Compound; Symmetry; Case; Functional; Remark; Specific surface energy [J/m²]; observed
AuAg3 (010); C2/m, no. 12; film 5.7 angstroms in thickness; r²SCAN+D3(BJ); -; 1.4; -
MgSc2Hf; P4/mmm; (110) surface, 4.5 Å film; SevenNet-0 (machine-learned potential); -; 1.0; -
FeNb2O6 (001); C2/m, no. 12; film 11.9 angstroms in thickness; PET-OMat-S (machine-learned potential); -; 0.8; -
GaAlNAs (110); P222_1, no. 17; film 3.6 angstroms in thickness; TM; doubtful: it includes the strain energy of another functional's geometry; 0.3; -
SrRuPb2O6 (001); P2_1/c, no. 14; film 8.3 angstroms in thickness; vdW-DF-cx; doubtful: it includes the strain energy of another functional's geometry; 0.9; -
Y5SiSe5 (100); C2/m, no. 12; film 18.2 angstroms in thickness; HSE06; doubtful: it includes the strain energy of another functional's geometry; 1.2; -
NiSnBi (11-20); R-3m, no. 166; film 4.2 angstroms in thickness; HSE06; doubtful: it includes the strain energy of another functional's geometry; 0.6; -
Ca5Pb3 (10-11); P6_3/mcm, no. 193; film 10.4 angstroms in thickness; HSE12s; doubtful: it includes the strain energy of another functional's geometry; 0.6; -
MgAs2O6 (11-20); P-31m, no. 162; film 4.8 angstroms in thickness; PBEsol; -; 1.2; -
Ca4In2O; I41/amd; (001) surface, 13.7 Å film; HSE06; doubtful: it includes the strain energy of another functional's geometry; 0.8; -
Ti6CSb2 (101); Fm-3m, no. 225; film 9.6 angstroms in thickness; BEEF-vdW; doubtful: it includes the strain energy of another functional's geometry; 1.4; -
Co3Si (100); Pmmn, no. 59; film 5.9 angstroms in thickness; LDA; doubtful: it includes the strain energy of another functional's geometry; 2.9; -
Zr3Al2O (001); P4_132, no. 213; film 5.5 angstroms in thickness; r2SCAN; -; 1.9; -
Y2Te3; Fddd; (001) surface, 19.3 Å film; vdW-DF3-opt2; doubtful: it includes the strain energy of another functional's geometry; 0.5; -
Cs2SnCl2I2; I4/mmm; (100) surface, 5.5 Å film; PBEsol+D3; doubtful: it includes the strain energy of another functional's geometry; 0.2; -
SrCaNI (11-20); R-3m, no. 166; film 5.8 angstroms in thickness; HSE06; -; 0.6; -
TlCuTiTe3 (010); P2_1/m, no. 11; film 7.8 angstroms in thickness; PET-OMat-S (machine-learned potential); -; 0.2; -
ZrIr2Zn; Fm-3m; (110) surface, 8.9 Å film; r²SCAN-L; doubtful: it includes the strain energy of another functional's geometry; 1.9; -
NaCuBrI (11-20); P3m1, no. 156; film 6.5 angstroms in thickness; HSE06; -; 0.1; -
NiCu5; Amm2; (010) surface, 7.5 Å film; vdW-DF2; doubtful: it includes the strain energy of another functional's geometry; 1.1; -
NaLi2Sb; Fm-3m; (110) surface, 12.0 Å film; PET-MAD-S 1.6 (machine-learned potential); -; 0.6; -
CaF2; Fm-3m; (311) surface, 8.2 Å film; LDA; doubtful: it includes the strain energy of another functional's geometry; 1.2; CaF2 (fluorite, Fm-3m): surface energy 0.45 J/m² (controlled cleavage)
MgCd2S3 (001); Immm, no. 71; film 11.3 angstroms in thickness; HSE06; -; 0.6; -
LaNiCuGa (11-20); R3m, no. 160; film 8.4 angstroms in thickness; r²SCAN+rVV10; -; 1.5; -
Heusler MnPd2In (110); -; film 8.9 angstroms in thickness; r2SCAN; -; 1.2; -
Zr4ZnGa (101); P4/mcc, no. 124; film 8.2 angstroms in thickness; MS-PBEl; doubtful: it includes the strain energy of another functional's geometry; 1.7; -
wolframite-type MgMoO4 (001); -; film 4.9 angstroms in thickness; PBEsol; -; 0.7; -
TiTaNb2N4 (110); P4mm, no. 99; film 4.3 angstroms in thickness; HSE06; doubtful: it includes the strain energy of another functional's geometry; 1.3; -
ScHf2NiCu2Al3 (010); Amm2, no. 38; film 11.1 angstroms in thickness; r²SCAN+rVV10; doubtful: it includes the strain energy of another functional's geometry; 2.5; -
Y3Sc2 (11-20); R-3m, no. 166; film 5.1 angstroms in thickness; rMS-RPBEl; doubtful: it includes the strain energy of another functional's geometry; 1.1; -
NdCo2B2 (100); I4/mmm, no. 139; film 3.5 angstroms in thickness; PET-OMat-S (machine-learned potential); -; 2.3; -
La2SnSe5; Pbam; (100) surface, 12.1 Å film; LDA; doubtful: it includes the strain energy of another functional's geometry; 0.5; -